formula  symmetry  case  functional  remark  A_iso(³³S) [MHz]  b(³³S) [A∥ = a + 2b] [MHz]
diamond cubic silicon  #227  S(Si)–In(Si), charge 0, spin 1/2, about C3v symmetry, nucleus: S with 3 Si at 2.38 to 2.39 Å and 1 In at 2.69 Å, part of the defect, 2.38 Å from the atom with the most spin  PBEsol on HSE06 geometries  probably depends on the cell's size; the isotropic part lacks core polarization  191  1.22
zinc-blende gallium arsenide  #216  S(As)–N(As), charge 0, spin 1/2, about Cs symmetry, nucleus: S with 4 Ga at 2.42 to 2.72 Å, part of the defect, 2.72 Å from the atom with the most spin  r2SCAN on HSE06 geometries  this charge is never the stable one; probably depends on the cell's size; the isotropic part lacks core polarization  70.3  2.44
α-quartz SiO2  P3221  S on O's site next to interstitial H, charge 0, spin 1/2, about C1 symmetry, nucleus: S with 2 Si at 2.08 to 2.09 Å and 1 H at 2.21 Å, part of the defect, 2.21 Å from the atom with the most spin  DFT-HSE06  this charge is never the stable one; the isotropic part lacks core polarization  26.4  16.2
4H-silicon carbide  -  S(C)–S(C), 4H polytype, charge +1, spin 1/2, on the hexagonal site of C and the quasi-cubic site of C, about Cs symmetry, nucleus: S with 4 Si at 2.12 to 2.29 Å, part of the defect, 2.29 Å from the atom with the most spin  DD-PBE0 on HSE06 geometries  the isotropic part lacks core polarization  47.0  0.99
cubic C (carbon)  #227  S(C)–Al(C), charge 0, spin 1/2, about Cs symmetry, nucleus: S with 3 C at 1.71 to 1.72 Å and 1 Al at 2.01 Å, part of the defect and with the most spin  PBEsol on HSE06 geometries  the isotropic part lacks core polarization  232  15.7
monoclinic gallium oxide  -  S(O), charge +3, spin 1/2, on the O site with 3 Ga at a mean 1.91 Å, about C1 symmetry, nucleus: S with 1 O at 1.58 Å and 2 Ga at 2.36 to 2.51 Å, part of the defect and with the most spin  DFT-HSE06  this charge is never the stable one; the isotropic part lacks core polarization  29.6  67.4